Task: estimate the r2SCAN+U result for the barium iron titanium oxide BaFe2TiO6 in R3m, no. 160 (remark: the magnetic order is undecided).
Answer: largest atomic moment 3.92 μB, magnetisation 0.12 T and lead of parallel spins over the best other order -195 meV per magnetic atom

Task: estimate the r2SCAN+U result for SrCa2MnAsF5 in P6_3mc, no. 186.
Answer: largest atomic moment 3.98 μB, magnetisation 0.00 T and lead of parallel spins over the best other order -109 meV per magnetic atom

Task: estimate the r2SCAN+U result for CrTc2O2F7 in C2/c, no. 15.
Answer: largest atomic moment 2.40 μB, magnetisation 0.00 T and lead of parallel spins over the best other order -252 meV per magnetic atom

Task: estimate the DFT-r2SCAN result for the copper molybdenum oxide Cu2MoO5 in C2/m, no. 12.
Answer: largest atomic moment 0.63 μB, magnetisation 0.00 T and lead of parallel spins over the best other order -13.2 meV per magnetic atom